DFT results

We ran r2SCAN on lanthanum orthovanadate in I4<sub>1</sub>/a and found that its absolute value of eQV_zz/h at the vanadium nucleus is 4.45 MHz, its maximum vanadium nuclear quadrupole resonance (NQR) frequency is 0.954 MHz, its V<sub>zz</sub>(O) is 2.67 ×10²¹ V/m², its asymmetry parameter of the electric field gradient at O is 0.48, its absolute value of eQV_zz/h at the oxygen nucleus is 1.65 MHz and its maximum oxygen nuclear quadrupole resonance (NQR) frequency is 0.476 MHz.
We ran r2SCAN on ReSrH<sub>9</sub> in P6<sub>3</sub>/mmc and found that its conduction-band effective mass parallel to the ab plane is 1.7 mₑ and its electron m* (∥ c) is 1.1 mₑ.